First-principles data

Task: estimate the MACE-MPA-0 (machine-learned potential) result for monoclinic Zn2GeSiN4 (space group P2_1) (+6.75% shear strain between [001] and [010]).
Answer: elastic strain energy 14.52 meV/atom and shear stress 6.118 GPa

Task: estimate the PBE result for η-Cu2In.
Answer: DOS within ~0.2 eV of E_F 0.200 states/eV per atom